Within LDA, MoWSe₂Te₂ (Cm) is found to have a m_e* of 0.52 m_e. Within PBE+D4, aluminium selenide (R3) is found to have a m_e* of 0.18 m_e. Within r2SCAN, tetragonal zirconium oxysulfide (P4/nmm) (+3% uniaxial strain along [110], other dimensions held) is found to have a m_e* of 0.45 m_e. A nanosheet of Sn₃HfSe₆S₂ was studied in r2SCAN, where its m_e* equals 0.31 m_e. TaCuS₃ (Pnma) (-0.75% uniaxial strain along [001]) was studied in GLLB-SC, where its m_e* equals 0.93 m_e. magnesium metatitanate (I4/mcm) was studied in r2SCAN, where its m_e* equals 0.84 m_e. Sc₃InO₆ (Pm) (at 4 GPa) was studied in PBE, where its m_e* equals 0.53 m_e. Within r2SCAN, TiHfY₂O₇ (Cm) is found to have a m_e* of 2.44 m_e.